Computed values

Crystal & Space group & Case & Functional & Remark & Result \\
\hline
a free-standing (010) film of 7 cation layers cut from monoclinic (P21/c) Hf0.5Zr0.5O2 & - & Hf and Zr in alternate planes, bare & PBEsol on r²SCAN+rVV10 geometries & not checked against measurements & surface energy (mean of both faces) 1.4 J/m²; energy relative to the bulk monoclinic (P21/c) phase 337.0 meV per cation; magnitude of the difference between its faces' vacuum levels 0.02 eV \\
Al$_2$O$_3$/cation-terminated In$_{0.5}$Ga$_{0.5}$As(001) & - & As atom (bonded to 2 Ga at 2.43 to 2.52 Å and 2 In at 2.64 to 2.66 Å; 4.0 Å from the defect's centre; 4.9 Å into the In0.5Ga0.5As from the interface) at an As vacancy (charge +1; 4.8 Å into the In0.5Ga0.5As from the interface) in a stack & PBEsol ΔSCF on HSE06 geometries & atoms' shifts narrowly missed their lab check; one small model of the interface; the alloy is an ordered stand-in & core-level As 3d binding-energy shift (relative to the mean line inside the In0.5Ga0.5As without the defect) 0.33 eV; initial-state part of the As 3d shift (relative to the mean line inside the In0.5Ga0.5As without the defect) 0.37 eV; final-state (screening) part of the As 3d shift (relative to the mean line inside the In0.5Ga0.5As without the defect) -0.04 eV \\
cubic zinc telluride & - & hydrogen at an interstitial site (H$_\text{i}$), ground-state structure at each charge state q & DD-r²SCAN & not checked against measurements & transition level above valence band (+1/-1) 1.18 eV; pressure coefficient of the transition level's height above the valence band (+1/-1) -42 meV/GPa; pressure coefficient of the transition level's depth below the conduction band (+1/-1) 147 meV/GPa \\
amorphous InGaZnO4 of low density (5.53 g/cm³) & - & In atom (neighbours O at 2.08, 2.12, 2.15, 2.15, 2.30 and 2.40 Å; nearest metal In at 3.16 Å; 4.42 Å from the defect) at an O vacancy (charge +1; the missing O was bonded to 2 Ga and 3 Zn; nearest metals Ga at 1.6 Å, Zn at 2.3 Å, Zn at 2.4 Å, Ga at 2.4 Å and Zn at 2.4 Å) & LAK on r²SCAN geometries & a learned potential made the glass; this form is never the stable one in HSE06 & net s spin on the atom (in its PAW sphere) 0.002 electrons; net p spin on the atom (in its PAW sphere) 0.002 electrons; net d spin on the atom (in its PAW sphere) 0.001 electrons \\
the aqueous cleavage of the Si-O bond of Si(OH)3-OPO(OH)2 (a cluster model of phosphosilicate glass) by F⁻ & - & 3 further explicit waters, etchant at 1 mol/L, associative path & LC-ωPBE-D3(BJ)/SMD//B3LYP-D4 & this method missed its lab check; the change with temperature is unreliable & log10 of the Eyring rate per bond in s⁻¹ (80 °C, 1 mol/L of etchant) 8.4 \\
low quartz (silicon(IV) oxide) & - & carbon at the oxygen position adjacent to magnesium at the silicon position (CO–MgSi), charge -1, spin 1/2, about C1 symmetry, nucleus: Si with 3 O at 1.63 to 1.65 Å and 1 C at 1.79 Å, 1.79 Å from the atom with the most spin & PBEsol on HSE06 geometries & the isotropic part lacks core polarization & isotropic ²⁹Si hyperfine coupling a 39.5 MHz; axial ²⁹Si hyperfine coupling b (A∥ = a + 2b) -5.88 MHz \\
AlN(0001), with three F for every four top Al atoms & - & etch step *AlF + *N + HF(g) + H2O(g) → *AlF-F + *N-H + H2O(g) (HF splitting its H-F bond over AlF and N, with H2O as the proton's relay), at a site with one N that starts bonded to Al at 1.91, Al at 1.93, Al at 1.94 and Al at 1.95 Å, 1.00 nm² cell & HSE06-D3(BJ)//r²SCAN+rVV10 & not checked against measurements; a better way to the gas may need less; a higher saddle may lie on the way; a lower path may exist; other bonds change too; the polar slab has an unscreened field; the saddle covers only a later part of the step & overall barrier (largest rise from any state to a later one, desorption included) 3.41 eV \\
C (carbon) & Fd-3m, no. 227 & embedded four-layer slab with hexagonal stacking on (111), both interfaces combined, period 51 Å & HSE06 on r²SCAN geometries & not checked against measurements; a shift away from the gap comes only from the repetition & calculated band gap narrowing 0.075 eV; valence band edge relative to the perfect crystal's 0.114 eV; conduction band edge relative to the perfect crystal's 0.038 eV \\
Ru (elemental ruthenium) & P6$_3$/mmc, no. 194 & freestanding 1.17 nm thick membrane with (10-10) surface orientation, made, 10-layer slab, Ru-terminated on both sides with an as-cut outer interlayer spacing of 0.78 Å, ordered N adlayer on the top surface at 8.7 atoms/nm², transport along [1-210] at 300 K, projected onto atomic spheres & DFT (r2SCAN) & magnetic here, unlike the bulk, perhaps spuriously; functionals differ widely on its moments & share of the ballistic conductance (on the adsorbed N) 1.8 %; share of the ballistic conductance (layer 1 from the top) 9.8 %; share of the ballistic conductance (layer 2 from the top) 9.7 %; share of the ballistic conductance (layer 3 from the top) 10.4 %; share of the ballistic conductance (layer 4 from the top) 9.0 %; share of the ballistic conductance (layer 5 from the top) 9.2 % \\
layered hexagonal phase of Al$_{0.67}$Sc$_{0.33}$N with titanium on 6.25% of the cation sites and a compensating cation-vacancy concentration of 2.08% of those sites, constrained to stay flat & - & zero pressure, one Al$_{28}$Sc$_{16}$Ti$_3$N$_{48}$ SQS & r²SCAN+rVV10 & - & effective coordination number of N 4.5; mean bond length of N 2.014 Å \\
rutile TiO$_2$ with 2 Ti replaced by Dy and 1 oxygen vacancy in a supercell of 16 formula units & - & space group P1, lowest-energy configuration sampled, fully relaxed at zero pressure, a ≤ b in the parent rutile frame & PBEsol on r²SCAN+rVV10 geometries & not checked against measurements; the rutile cell is partly reconstructed; the rutile cell can't hold a distortion that may lower it & mean Born effective charge of O along a -2.81 e; mean Born effective charge of O along b -2.79 e; mean Born effective charge of O along c -3.31 e \\
O-deficient t-HfO$_2$ (P42/nmc) with 3.12% of O sites vacant and uncompensated & - & Hf$_{32}$O$_{62}$ supercell in its lowest-energy orientation, clamped to the -2% biaxially strained (001) plane of the polar phase & r²SCAN+rVV10 & - & volume per cation site 32.66 Å³; mean in-plane stress (positive if tensile) -2.3 GPa \\
gas-phase reaction Ir(EtCp)(chd) + NH3 → Ir(NH2)(chd) + EtCpH & - & chd: 1,3-cyclohexadiene & transition-state theory on ωB97M-V//PBE0-D3(BJ) & not checked against measurements; the saddle lies below the separated products; the barrier from the reactants' complex may be much higher & log10 of the rate per molecule in s⁻¹ under 100 Pa of the co-reactant (200 °C) -17.8; log10 of the rate per molecule in s⁻¹ under 100 Pa of the co-reactant (300 °C) -14.3; log10 of the rate per molecule in s⁻¹ under 100 Pa of the co-reactant (400 °C) -11.9 \\
the gas-phase abstraction Si(CH3)3(N(CH3)2) + H → Si(CH3)3(N(CH2)(CH3)) + H2 & - & - & PW6B95-D3(BJ)//ωB97X-D3(BJ) & - & reaction enthalpy at 298 K -59.4 kJ/mol \\
elementary step Al(CH$_3$CH(CH$_2$)CH$_3$)3* + Ta(CH$_3$)$_3$Cl$_2$* → Al(CH$_3$CH(CH$_2$)CH$_3$)3Cl* + Ta(CH$_3$)$_3$Cl* over Al$_3$Ta(110) with Al termination & - & - & r²SCAN+rVV10//rev-vdW-DF2 & this method puts whole depositions too far uphill; an adsorbed state has a lower form, perhaps behind a barrier & reaction energy (each species adsorbed separately) -1.93 eV \\
dissociation of adsorbed SiH$_4$ into adsorbed SiH$_3$ and H on the Si-terminated C54-TiSi$_2$(111) surface precovered with 3.7 N(CH$_3$)$_2$/nm² & - & A = 1.36 nm² & r²SCAN+rVV10//rev-vdW-DF2 & the same calculation in rev-vdW-DF2 missed its lab check on clean surfaces' barriers; an adsorbed state may be short-lived; it may split as it lands; the barrier may be far too high, as the top wasn't joined to the reactant; no saddle, as the path falls straight to the products & energy of the proposed path's top above the adsorbed reactant 0.41 eV \\
amorphous indium gallium zinc oxide with an atomic ratio of In:Ga:Zn = 1:3:2 & - & In atom (neighbours O at 2.12, 2.13, 2.14 and 2.16 Å; nearest metal Zn at 2.77 Å; 2.59 Å from the defect) at an O vacancy holding one H (charge 0; as H on metal; the missing O was bonded to 1 In, 1 Ga and 2 Zn; nearest metals Ga at 1.6 Å, Zn at 1.9 Å, In at 2.6 Å, Zn at 2.6 Å and Zn at 3.6 Å) & LAK on r²SCAN geometries & not checked against measurements; a learned potential made the glass; it may ionize in a larger cell; the isotropic part lacks core polarization; this form is never the stable one in HSE06 & isotropic ¹¹⁵In hyperfine coupling 1812 MHz; principal ¹¹⁵In hyperfine value (smallest in size) 1747 MHz; principal ¹¹⁵In hyperfine value (middle in size) 1753 MHz; principal ¹¹⁵In hyperfine value (largest in size) 1936 MHz \\
amorphous indium gallium zinc oxide with an atomic ratio of In:Ga:Zn = 1:2:1 & - & Zn atom (bonded to 3 O and 1 H; to 4 O without the defect; 1.71 Å from the defect) at an O vacancy holding one H (charge +1; as H on metal; the missing O was bonded to 1 Ga and 3 Zn; nearest metals Zn at 1.7 Å, Zn at 1.9 Å, Zn at 2.1 Å, Ga at 2.7 Å and In at 3.5 Å) & DFT (r2SCAN) & such values missed their lab check; a learned potential made the glass & quadrupole coupling C_Q of ⁶⁷Zn 23.7 MHz; field-gradient asymmetry η 0.58 \\
reaction 3/4 RhSi(s) + SiHCl3(g) → 1/4 Rh3Si4(s) + 3/4 SiCl4(g) + 1/2 H2(g) & - & - & RPBE//rev-vdW-DF2 & not checked against measurements & electronic reaction energy 0.06 eV; reaction free energy with each gas at 1 bar (200 °C) -0.01 eV; reaction free energy with each gas at 1 bar (300 °C) -0.02 eV; reaction free energy with each gas at 1 bar (400 °C) -0.03 eV \\
8-formula-unit anatase TiO$_2$ cell containing 2 Mg_Ti and 2 oxygen vacancies (V_O) & - & minimum-energy configuration among those examined, symmetry P21, at zero applied stress, ideal anatase axes ordered a ≤ b & r²SCAN+rVV10 & not checked against measurements; the anatase cell is probably only metastable; the anatase cell is partly reconstructed; includes local shifts around the defects & mean polar displacement of Ti along a 0.000 Å; mean polar displacement of Ti along b 0.000 Å; mean polar displacement of Ti along c 0.007 Å; ionic polarization from formal charges 11.5 μC/cm² \\
single Mo atom on freestanding monolayer h-BN with a tetravacancy (one N and its three nearest neighbours missing) & - & adsorption minimum, periodically repeated 68-atom sheet & HSE06+rVV10 on r²SCAN+rVV10 geometries & - & highest filled level relative to the vacuum (on the atom's side) -6.48 eV; lowest empty level relative to the vacuum (on the atom's side) -4.72 eV \\
wurtzite GaN containing 16.7 at.% lanthanum relative to total cations & - & ε = +1% (biaxial), (0001) film, Ga$_{40}$La$_8$N$_{48}$ SQS supercell, collective wurtzite-to-wurtzite inversion via the layered-hexagonal geometry & DFT (PBEsol) & the same calculation in r2SCAN+rVV10 missed its lab check; real films switch at far lower fields & intrinsic coercive field from the path's steepest slope (forward) 34.3 MV/cm; intrinsic coercive field from the path's steepest slope (backward) 35.2 MV/cm \\
gaseous RuS3⁻ & - & doublet, anion of: ruthenium trisulfide & B2GP-PLYP-D3(BJ)//ωB97X-D3(BJ) & spin-contaminated & electronic energy of the quartet relative to the doublet 0.22 eV \\
polar orthorhombic (Pca21) HfO$_2$ with Ce on 12.5% of the cation sites & - & (001) film, +2% biaxial strain, Hf$_{28}$Ce$_4$O$_{64}$ SQS cell, single domain, axis 1 = long axis, axis 3 ∥ P (fluorite reference) & DFT (r2SCAN) & not checked against measurements & piezoelectric constant d33,f of a clamped film (along its normal) -7.01 pm/V \\